First-principles data

| Formula | Symmetry | System | Method | Remark | Result |
|---|---|---|---|---|---|
| HfZrTi2Se8 | Pmm2 | -1% biaxial strain in the (001) plane | GGA-PBEsol | doubtful: the average over energy may be far from the value at the Fermi level itself, and can even change the other way | density of electronic states g(E) within roughly 0.4 eV on either side of the Fermi level 0.350 states/eV per atom |
| PdNiGeSi | No. 6 | uniaxial ε_[100] = -3%, ε_⊥ = 0 | r²SCAN | - | density of electronic states g(E) within roughly 0.4 eV on either side of the Fermi level 0.271 states/eV per atom; strain energy E_s 10.57 meV per atom; uniaxial stress (tension positive) -8.155 GPa |